When a free-standing (011) film of 8 cation layers cut from monoclinic (P21/c) ZrO2 (with 1 HF taken up on each face per 38 Å² cell) is calculated with r²SCAN+rVV10 (remark: not checked against measurements), the interlayer relaxation between cation layers 1 and 2 relative to the bulk (numbered from the surface, averaged over both faces) is -8.0 %, the interlayer relaxation between cation layers 2 and 3 relative to the bulk (numbered from the surface, averaged over both faces) is 2.8 %, the interlayer relaxation between cation layers 3 and 4 relative to the bulk (numbered from the surface, averaged over both faces) is -1.2 % and the interlayer relaxation between cation layers 4 and 5 relative to the bulk (numbered from the surface, averaged over both faces) is 0.9 %.